Formula, Symmetry, System, Functional, Remark, "E − E(C222 order, 100% unlike pairs) [meV per atom]"
K2Ag2TiS4, P1, -, r²SCAN, -, 101.8
Cs2Cu2ZrTe4, P2, C222 order with 50% unlike pairs, SG4, doubtful: it includes the strain energy of another functional's geometry, 64.50
K2Au2ZrTe4, P2, C222 order with 50% unlike pairs, PET-MAD-S 1.6 (machine-learned potential), -, 73.03
Cs2Ag2ZrSe4, P1, -, HSE06, -, 121.2
Cs2Cu2HfSe4, P2, C222 order with 50% unlike pairs, HSE06, -, 47.15